## NaSnF3 (space group R-3, #148)
HSE results
computed band gap: 4.1 eV

## VOF (space group P4_12_12, #92)
r2SCAN+rVV10 results
computed band gap: 0.4 eV

## Be3H4Cl2 (space group P1, #1)
HSE results
computed band gap: 6.4 eV

## CsHgScTe3 (space group Cmcm)
HSE results
computed band gap: 1.5 eV

## MgBe4SiP2 (space group R-3m, #166)
HSE results
computed band gap: 0.4 eV

## La3RuI3 (space group P2_1/m, #11)
GGA-PBE results
computed band gap: 0.0 eV

## NaAuTe (space group P6_3/mmc, #194), nonmagnetic calculation
r²SCAN results
computed band gap: 0.0 eV

## K5CuSb2 (space group R-3m, #166)
HSE results
computed band gap: 1.5 eV